Computed values

Q: What does WC give for orthorhombic Zr3Cu2Pd2Si2 in Amm2 (remark: doubtful: it includes the strain energy of another functional's geometry)?
A: The mixing energy relative to Zr3Cu4Si2 and Zr3Pd4Si2 in the P31m structure is -40.48 meV per atom.